First-principles data

compound; symmetry; theory; computed energy difference ΔE (absorption onset minus band gap) [eV]; direct optical absorption onset E_onset at 10 μm⁻¹ [eV]; optical absorption coefficient for vertical transitions at a wavelength of 589 nm [per μm]; theoretical maximum power conversion efficiency of a 0.5 μm thick solar cell from direct absorption [%]
KTl2Br4; P2/m, #10; r²SCAN+rVV10 shifted to the HSE06 gap; 0.24; 0.85; 0.010; 6.8
Cd2At3Br; Pmm2; r²SCAN+rVV10 shifted to the HSE06 gap; 0.17; 3.32; 0.64; 18.1
Ba5Co4MnO14; P2_1, #4; r²SCAN+U shifted to the HSE06 gap; 0.09; 2.75; 5.9; 23.0
Na2Np2HfS6; C2/m, #12; r²SCAN shifted to the HSE06 gap; 0.32; 1.69; 20; 22.7
Cs2PbSn2S4; C2/m, #12; r²SCAN+rVV10 shifted to the HSE06 gap; 0.14; 2.24; 6.5; 28.8
Ba8As5Br; I-4, #82; r²SCAN+rVV10 shifted to the HSE06 gap; 0.04; 2.20; 6.3; 27.9
Tl2Y2TiS6; C2/m, #12; r²SCAN+rVV10 shifted to the HSE06 gap; 0.24; 2.27; 5.1; 23.4
NaIBr4; C2/c, #15; r²SCAN+rVV10 shifted to the HSE06 gap; 0.11; 3.35; 0.00; 6.4